DFT results

[NbO(NH2OH)(OH)3(H2O)](aq), distorted octahedral, singlet, ligand bound by 1 O on N, protonated at amine N; ligand, in any protonation state: hydroxylamine by ωB97M-V/SMD//B3LYP-D4 with no outer waters -> Wiberg bond order from Nb to the ligand's O on N 0.45, Wiberg bond index (WBI) of the Nb–oxo bond 1.77, min. Nb–O(hydroxo) Wiberg bond order (WBO) 0.66, highest WBI among the Nb–OH bonds 0.79, Wiberg bond index (WBI) of the Nb–water bond 0.15